Simulation summary

Calculations on rhombohedral Ca2BiIO6 [R3, no. 146] with r2SCAN meta-GGA yield an average volume per atom of 16 Å³ per atom.

Calculations on tetragonal In2GaP2As [I-4m2, no. 119] (biaxial ε∥ = +3%, (001) plane) with DFT (PBEsol) yield an average volume per atom of 25 Å³ per atom.

Calculations on Zn4OS3 [P-43m] with DFT (PBEsol) yield an average volume per atom of 17 Å³ per atom.

With PET-OMat-S (machine-learned potential), we obtain for tetragonal RuNi3 [I4/mmm, no. 139] an average volume per atom of 12 Å³ per atom.

Calculations on monoclinic Tl2HSeBr [P21/m, no. 11] ((001) in-plane biaxial strain of +2.4%, no out-of-plane cell relaxation) with r2SCAN meta-GGA (remark: without LO-TO splitting) yield a maximum zone-center phonon frequency (no LO-TO splitting) of 2348 cm^-1.

Calculations on rhombohedral BaAgZn2 [R-3m, no. 166] with PET-OMAD-S (machine-learned potential) (remark: without LO-TO splitting) yield a maximum zone-center phonon frequency (no LO-TO splitting) of 175 cm^-1.

With DFT-LDA, we obtain for In2AlBAs4 [Amm2] (on the lattice of In2AlBP4) a computed band-gap energy of 0.0 eV.

Calculations on CaLa2Pt3 [P4/mmm] with r2SCAN meta-GGA yield a computed band-gap energy of 0.0 eV.

Calculations on orthorhombic Y4GaN5 [Immm, no. 71] with r2SCAN meta-GGA yield a formation energy per atom of -1.5 eV atom⁻¹.

Calculations on cubic Ti3Ge [Pm-3m, no. 221] with optPBE-vdW yield a density of states within about 0.2 eV of the Fermi energy of 1.315 states/eV per atom, a Voigt–Reuss–Hill shear modulus of 44.43 GPa, an E_Hill of 118.9 GPa, a c11 of 143.8 GPa, a c12 of 111.3 GPa and a c13 of 111.2 GPa.

Calculations on monoclinic ordered Cd0.5Hg0.25Zn0.25Te [Pm, no. 6] with DFT (PBEsol) (remark: doubtful: the gap is so narrow that the bands may be inverted) yield an electron effective mass m* of 0.02 m₀.

Calculations on cubic Cs2NaIrCl6 [Fm-3m, no. 225] (uniaxially strained by +0.8% along [110]) with HSE06 hybrid DFT yield a computed band-gap energy of 3.1 eV.

With PBEsol+D3(BJ), we obtain for Sr6SnGeNF [F-43m] a formation energy per atom of -1.4 eV atom⁻¹.

Calculations on tetragonal Ag2CuVTe4 [P-42m, no. 111] with HISS (remark: doubtful) yield a hole conductivity effective mass (directional harmonic mean) of 0.634 m₀.

With DFT (PBEsol), we obtain for rhombohedral ordered Mg0.4Cd0.6S [R3m, no. 160] ((0001) in-plane biaxial strain of +1.5%, no out-of-plane cell relaxation) a total (electronic + ionic) dielectric constant of 9.

With AM05, we obtain for tetragonal LuAsO4 (lutetium arsenate) [P4/nbm, no. 125] a formation energy per atom of -2.2 eV atom⁻¹.

Calculations on monoclinic SnTaNbO6 [Cm, no. 8] (biaxial ε∥ = +1%, (001) plane) with SevenNet-l3i5 (machine-learned potential) yield an E_strained − E_unstrained of 1.708 meV/atom and an average in-plane stress (tensile positive) of 1.830 GPa.

Calculations on monoclinic In2Sn [C2/m, no. 12] with SOGGA11 yield an average volume per atom of 28 Å³ per atom.

With HSE06 hybrid DFT, we obtain for YRuGe3 [I4mm] (remark: without LO-TO splitting) a maximum zone-center phonon frequency (no LO-TO splitting) of 309 cm^-1.

With r2SCAN meta-GGA, we obtain for tetragonal LiCuSc2Te4 [I-42m, no. 121] an average volume per atom of 32 Å³ per atom.

Calculations on tetragonal Mg2SiSe4 [I-42m, no. 121] with r²SCAN+SOC yield an average volume per atom of 27 Å³ per atom.

With DFT (PBEsol), we obtain for Zr6Zn2AlIn3 [I4mm] a c33 of 158.8 GPa, a c44 of 82.25 GPa, a Poisson's ratio (Voigt–Reuss–Hill average) of 0.290, a vL (polycrystal) of 4.896 km s⁻¹, a polycrystalline transverse sound velocity of 2.662 km s⁻¹ and a θD from the mean sound velocity of 327.5 K.

With r2SCAN meta-GGA, we obtain for orthorhombic BeMg2ZnSeTe3 [Amm2, no. 38] an electron effective mass m* of 0.19 m₀.

Calculations on tetragonal Si5CGe4 [I-4m2, no. 119] with DFT (PBEsol) yield a density of states within about 0.2 eV of the Fermi energy of 0.087 states/eV per atom, a Voigt–Reuss–Hill shear modulus of 57.99 GPa, an E_Hill of 144.2 GPa, a c11 of 164.0 GPa, a c12 of 54.17 GPa and a c13 of 62.55 GPa.